Simulation summary

At the r2SCAN meta-GGA level, MgTaSn in P4/nmm shows a shortest Mg–Sn bond length of 2.91 Å and a nearest-neighbour spacing d(Ta–Ta) of 2.93 Å.